## Co3Ga (Pm-3m)
DFT-LDA results
density of states within about 0.4 eV of the Fermi level: 1.558 states/eV per atom
spin polarisation near the Fermi level: -62.63 %
largest spin moment on one atom: 1.273 μB
magnetocrystalline anisotropy (positive for an easy axis): 0.000 meV/atom
magnetocrystalline anisotropy per volume (positive for an easy axis): 0.000 MJ/m³
orbital moment of the most magnetic element: 0.097 μB

## Ag2CuSbS4 (I-42m), Se(S), 1 in every 16 substituted
DFT (PBEsol) results
remark: doubtful: the average over energy may be far from the value at the Fermi level itself, and can even change the other way
density of states within about 0.4 eV of the Fermi level: 0.291 states/eV per atom

## MgPd2Al2 (P-1)
DFT (r2SCAN) results
density of states within about 0.4 eV of the Fermi level: 0.345 states/eV per atom

## Sn4GeSi3 (R3m), In substituting for Sn (site 1 of 4), 1 in 16
DFT (PBEsol) results
density of states within about 0.4 eV of the Fermi level: 0.222 states/eV per atom

## Y6AuSe5 (C2/m)
SOGGA results
density of states within about 0.4 eV of the Fermi level: 0.402 states/eV per atom

## hexagonal magnesium diboride, Sc(Mg), 1 in every 24 substituted
AM05 results
density of states within about 0.4 eV of the Fermi level: 0.223 states/eV per atom

## Cr5Al6 (Immm)
mBEEF results
remark: not the ground state
density of states within about 0.4 eV of the Fermi level: 0.406 states/eV per atom
spin polarisation near the Fermi level: -12.27 %
largest spin moment on one atom: 3.154 μB

## Y5Ir2Ga (Fmmm), Hg(Ga), 1 in every 4 substituted
BEEF-vdW results
density of states within about 0.4 eV of the Fermi level: 0.944 states/eV per atom

## δ′-NbN (P63/mmc), F substituting for N, 25% F
WC results
density of states within about 0.4 eV of the Fermi level: 0.542 states/eV per atom

## RhIn5 (Pmma)
optB88-vdW results
density of states within about 0.4 eV of the Fermi level: 0.379 states/eV per atom

## BaPtGe3 (I4mm), Cu(Pt), 1 in every 5 substituted
DFT (PBEsol) results
density of states within about 0.4 eV of the Fermi level: 0.327 states/eV per atom

## AsTe (Fm-3m)
r2SCAN+rVV10 results
density of states within about 0.4 eV of the Fermi level: 0.497 states/eV per atom

## Co2Pd2Ni3 (R3m)
DFT (r2SCAN) results
density of states within about 0.4 eV of the Fermi level: 1.045 states/eV per atom
spin polarisation near the Fermi level: -69.34 %
largest spin moment on one atom: 2.096 μB

## CoPtZn2 (P4/mmm), neutral Pt vacancy, 32-atom cell
DFT (r2SCAN) results
density of states within about 0.4 eV of the Fermi level: 0.300 states/eV per atom
spin polarisation near the Fermi level: -13.35 %
net spin moment of the cell: 12.1 μB
largest spin moment on one atom: 1.712 μB

## Sr8ZnBi5 (I-4)
HISS results
density of states within about 0.4 eV of the Fermi level: 0.345 states/eV per atom

## Ag7Cu (P-1), neutral Cu(Ag) (site 1 of 4), 24 atoms per supercell
DFT (PBEsol) results
remark: doubtful: the k-mesh, or the interpolation on it, may be too coarse
density of states within about 0.4 eV of the Fermi level: 0.251 states/eV per atom

## Ag3TeS3 (P21/m), P(S) (site 3 of 3), 1 in every 12 substituted
hybrid DFT (HSE06) results
density of states within about 0.4 eV of the Fermi level: 0.128 states/eV per atom

## anti-CdI2-type tantalum hemicarbide, Au(Ta), 1 in every 18 substituted
hybrid DFT (HSE06) results
density of states within about 0.4 eV of the Fermi level: 0.195 states/eV per atom

## SrCaGa4 (F-43m), neutral V(Ca), 48 atoms per supercell
hybrid DFT (HSE06) results
remark: doubtful
density of states within about 0.4 eV of the Fermi level: 0.454 states/eV per atom

## Ti2Co3Ni4Al5 (P4mm), Li(Ni) (site 3 of 4), x_Li = 25%
vdW-DF results
density of states within about 0.4 eV of the Fermi level: 0.673 states/eV per atom
spin polarisation near the Fermi level: 2.81 %
net spin moment of the cell: 0.377 μB
largest spin moment on one atom: 0.306 μB

## Ti2GaC MAX phase (P63/mmc), Mo substituting for Ti, 1 in 16
r2SCAN+SOC results
density of states within about 0.4 eV of the Fermi level: 0.359 states/eV per atom

## NbRh (Pmma)
DFT (PBEsol) results
density of states within about 0.4 eV of the Fermi level: 0.889 states/eV per atom

## A15 Cr3Ge, Cd(Cr), 1 in every 24 substituted
N12 results
density of states within about 0.4 eV of the Fermi level: 0.856 states/eV per atom
spin polarisation near the Fermi level: 0.31 %
net spin moment of the cell: 0.885 μB
largest spin moment on one atom: 0.465 μB

## CsCl-type rhodium aluminide
WC results
density of states within about 0.4 eV of the Fermi level: 0.353 states/eV per atom

## LaZn5Ga2 (Immm)
DFT (PBEsol) results
density of states within about 0.4 eV of the Fermi level: 0.281 states/eV per atom

## YHfCu10 (Pmmm)
DFT (r2SCAN) results
density of states within about 0.4 eV of the Fermi level: 0.567 states/eV per atom

## WRu2 (C2/c), Nb(W), 1 in every 16 substituted
DFT (r2SCAN) results
density of states within about 0.4 eV of the Fermi level: 0.753 states/eV per atom

## Ni7Sn (Fm-3m)
MVS results
density of states within about 0.4 eV of the Fermi level: 1.106 states/eV per atom
spin polarisation near the Fermi level: -70.76 %
largest spin moment on one atom: 0.845 μB

## Ca5Cu2Cd (Fmmm)
DFT (PBEsol) results
density of states within about 0.4 eV of the Fermi level: 0.703 states/eV per atom

## CaAg2In5 (Immm), Cu substituting for Ag, 1 in 6
DFT-LDA results
density of states within about 0.4 eV of the Fermi level: 0.323 states/eV per atom

## MnFe3Si8 (P4/mmm), As(Si) (site 1 of 4), x_As = 12.5%
MVS results
density of states within about 0.4 eV of the Fermi level: 0.393 states/eV per atom
spin polarisation near the Fermi level: 31.74 %
net spin moment of the cell: 1.007 μB
largest spin moment on one atom: 0.665 μB

## Pd5In2Ge (Pbam)
rev-vdW-DF2 results
density of states within about 0.4 eV of the Fermi level: 0.369 states/eV per atom